Simulation summary

- KTi6N8 (space group P21/m): DFT-PBEsol V/N 12 Å³/atom
- PbZrO4 (space group Cmmm): DFT-r2SCAN V/N 13 Å³/atom
- CdZn2O3 (space group Cmc21), substitutional lithium on the zinc site: r2SCAN+rVV10, against HSE06's band edges acceptor ionization energy ΔEA from the valence band edge 0.18 eV, min(ET − EV, EC − ET) for the deepest defect level 0.18 eV
- Ag2CdSnS4 (space group Pm): DFT-HSE06 calculated direct band gap 0.42 eV
- Cs2PbC14Bi6 (space group Pm): r2SCAN+rVV10 heat of formation -0.1 eV atom⁻¹
- Na2PdC2 (space group P-3m1): DFT-r2SCAN magnetic moment 0.0 Bohr magnetons per atom
- AlTiO3 (101) (space group P-1): DFT-r2SCAN surface energy 1.5 J/m²
- Hf3N4 (space group Pnma): DFT-r2SCAN shear modulus 127 GPa, Young's modulus E 317 GPa
- CaNiSi (101) (space group Pnma), spin-unpolarized: DFT-PBEsol workfunction 2.4 eV
- Pb2Y2O7 (space group Fd-3m): DFT-HSE06 calculated VBM–CBM gap 2.4 eV
- TbScBr3 (space group Pbam): r2SCAN+rVV10 surface energy weighted by Wulff facet area fractions 0.21 J/m², fraction of the Wulff shape covered by the predominant {hkl} family 68 %, flatness of the minimum-surface-energy crystal shape 1.02, particle elongation (Gibbs–Wulff construction) 4.5, equilibrium crystal shape (ECS) sphericity Ψ 0.72, formation energy of a 5 nm nanoparticle -1.618 eV atom⁻¹
- Ti2Ru2Rh2Ga3 (space group I4/mmm): DFT-r2SCAN mass density 9.28 g/cm^3, energy relative to competing phases 129 meV per atom, cohesive energy 5.29 eV atom⁻¹, N(EF) 0.51 per eV per atom